DFT results

At the HISS level, Y4Si2N (space group I4/mmm) shows a computed band gap of 0.00 eV. At the HSE12s level, trigonal Pt2TaS3Se3 (space group P3m1) shows a computed band gap of 0.00 eV. At the HSE03 level, LuTlS2 (space group R-3m) (on the lattice of LaTlS2) shows a computed band gap of 1.96 eV. At the optB86b-vdW level, orthorhombic ZnMg2O3 (space group Immm) (uniaxial [001] strain of +1.6%) shows a computed band gap of 2.89 eV. At the HSE06 level, thortveitite-type Sc2Ge2O7 (space group C2/m) shows a computed band gap of 6.36 eV. According to r2SCAN+D3(BJ), tetragonal In2HgTe4 (space group P-42m) has a computed band gap of 1.04 eV. Experimentally, In2HgTe4 (defect chalcopyrite, I-4) has a band gap of 0.86 eV (298 K, structure assignment uncertain). According to DD-r2SCANH, monoclinic PbCa2SrTeSe3 (space group Pm) has a computed band gap of 3.30 eV. At the DD-r2SCANH level, triclinic ordered BaGaAlSe1.5S2.5 (space group P1) shows a computed band gap of 4.18 eV. According to GW (G₀W₀@r2SCAN), K4IClBr2 (space group I-4) (+2.25% biaxial strain in the (001) plane, other dimensions held) has a computed band gap of 6.78 eV. According to MN15, Fe2Al3Ga (space group C2) has a computed band gap of 2.02 eV. At the r²SCAN level, CdHg2ZnTe4 (space group P-4m2) (-1% biaxial strain in the (110) plane) shows a computed band gap of 0.35 eV. According to PBEsol+DMFT, monoclinic VNi2PO7 (space group Cm) has a computed band gap of 3.00 eV.